Simulation summary

Within r²SCAN+rVV10, ordered MoTe1.5Se0.5 (space group Pm) is found to have a solar-weighted absorptance of an optically thick sample of 60 %, a visible light transmission (VLT) through a 10 nm film of 35 %, a width of the photon-energy range with hyperbolic dispersion of 0.00 eV and a ⟨ε_2^inter⟩ (800–2500 nm) of 11. Within r²SCAN, the strontium yttrium tin oxide Sr2Y2Sn2O (space group I4/mmm) is found to have a solar-weighted absorptance of an optically thick sample of 60 %, a visible light transmission (VLT) through a 10 nm film of 32 %, a width of the photon-energy range with hyperbolic dispersion of 0.00 eV and a ⟨ε_2^inter⟩ (800–2500 nm) of 12. the radium americium tungsten oxide Ra2AmWO6 (space group Fm-3m) was studied in r²SCAN+U, where its solar-weighted absorptance of an optically thick sample equals 69 %, its visible light transmission (VLT) through a 10 nm film equals 99 % and its ⟨ε_2^inter⟩ (800–2500 nm) equals 11. Within r²SCAN+rVV10, the barium indium antimonide Ba3In2Sb4 (space group C2/m) is found to have a solar-weighted absorptance of an optically thick sample of 59 %, a visible light transmission (VLT) through a 10 nm film of 27 %, a width of the photon-energy range with hyperbolic dispersion of 0.00 eV and a ⟨ε_2^inter⟩ (800–2500 nm) of 4.2.